First-principles data

Calculations on hexagonal Laves phase ReBe$_{2}$ with r2SCAN meta-GGA yield a density of states within about 0.4 eV of the Fermi level of 0.299 states/eV per atom.
With LAK, we obtain for a neutral Ni vacancy defect (Vac$_\text{Ni}$) (site 2 of 2) in SnInNi$_{6}$ in P$\bar{6}$m2, #187 (24 atoms/cell) a density of states within about 0.4 eV of the Fermi level of 1.008 states/eV per atom.
With DFT-LDA, we obtain for Pb at the Bi position (Pb$_\text{Bi}$) in BiPdTi$_{6}$ in Pm$\bar{3}$, #200 (substituted fraction x = 1/4) a density of states within about 0.4 eV of the Fermi level of 1.197 states/eV per atom.
Calculations on rhombohedral Co1 F6 Ir1 in R-3, No. 148 with DFT-LDA yield a density of states within about 0.4 eV of the Fermi level of 0.827 states/eV per atom, a spin polarisation near the Fermi level of -50.40 % and a largest spin moment on one atom of 2.746 μB.